Computed values

compound; system; theory; remark; result
the reaction COH* → OH* + C* on Rh(111) precovered with 6.0 O per nm²; 1.01 nm² cell; harmonic transition-state theory on r2SCAN+rVV10//rev-vdW-DF2; "the same calculation in rev-vdW-DF2 missed its lab check on clean surfaces' barriers; the slab's lower magnetic state isn't used"; "log₁₀ of the forward rate constant kf (s⁻¹) at 200 °C -7.5; log₁₀ of the forward rate constant kf (s⁻¹) at 300 °C -4.0; log₁₀ of the forward rate constant kf (s⁻¹) at 400 °C -1.5; log10 of the backward rate constant in site⁻¹ s⁻¹ at 300 °C and unit coverages 5.1"
the gas-phase dissociative electron attachment e⁻ + Sc(OH) → Sc + OH⁻; -; ωB97M-V//ωB97X-D3(BJ); "not checked against measurements; spin-contaminated"; thermochemical threshold Eth(0 K) 3.13 eV
isolated neutral Cl–Re atom pair; lowest electronic state found, relative to the separate atoms; scalar-relativistic CCSD(T); "not checked against measurements; lacks spin-orbit coupling, which matters here"; "interaction energy at a separation of 1 Å 132.6 eV; interaction energy at a separation of 1.1 Å 83.57 eV; interaction energy at a separation of 1.2 Å 52.56 eV; interaction energy at a separation of 1.3 Å 32.96 eV; interaction energy at a separation of 1.4 Å 20.37 eV; interaction energy at a separation of 1.5 Å 11.99 eV"
gas-phase reaction SeMe(tBu) → SeMe + tBu; -; a collision-limit estimate on ωB97M-V//PBE0-D3(BJ); not checked against measurements; "log10 of the upper-bound first-order rate constant (s⁻¹) in the high-pressure limit at 200 °C -6.9; log10 of the upper-bound first-order rate constant (s⁻¹) in the high-pressure limit at 300 °C -2.3; log10 of the upper-bound first-order rate constant (s⁻¹) in the high-pressure limit at 400 °C 0.9"
methylated amorphous SiO2 as a model for SiOCH, with 2.8 Si–CH3 nm⁻² and 1.4 OH nm⁻²; "reaction O-H* + Ir(acac)3 → O-Ir(acac)2* + Hacac (Ir(acac)3 = tris(acetylacetonato)iridium) at a full inhibitor layer of (dimethylamino)trimethylsilane (bound by SiMe3(NMe2) + H* → SiC3H9* + C2H7N; 0.7 per nm²), 1.45 nm² cell"; ωB97M-V//r2SCAN+rVV10; "not checked against measurements; one patch of a glass that a learned potential made; the slab may have a lower form"; "ΔETS (vs. separated reactants) 1.25 eV; reaction energy from the separated reactants to the adsorbed products 0.39 eV; overall energy change of reaction from isolated reactants to isolated products 2.23 eV"
3C polytype of SiC (F-43m) with boron substituting for 6.25% of the silicon at a dopant density of 3.0×10²¹ cm⁻³; periodic array of neutral dopants, at the undoped r2SCAN lattice, no spin-orbit coupling; HSE06 on r2SCAN geometries; not checked against measurements; "p/NA 1; calculated band gap Eg of the undoped host 2.223 eV"
(0001)-oriented 4H-SiC whose topmost Si atoms each carry one chemisorbed H; reaction Si-H* + aniline → Si-NHPh* + H2, 0.98 nm² cell, gas at 10 Pa; transition-state theory on rev-vdW-DF2//r2SCAN+rVV10; "this method missed its lab check on sticking probabilities; on the hexagonally stacked one of this polytype's two terraces"; "Arrhenius activation energy for reaction from the adsorbed state (250 °C) 1.91 eV; base-10 logarithm of the unimolecular rate constant from the adsorbed state in s⁻¹ at 250 °C -7.1; common logarithm of the rate coefficient for the reverse process (per second) at 250 °C -9.4; log10 of the reaction probability per impingement at T = 250 °C -20.4"
polar orthorhombic (Pca21) ZrO2 with Ce on 6.25% of the cation sites; clamped to the polar phase's (001) plane at -2% biaxial strain, in its own lowest orientation, one quasi-random Zr30Ce2O64 cell; DFT-r2SCAN; not checked against measurements; energy above the polar Pca2_1 film -22.3 meV per formula unit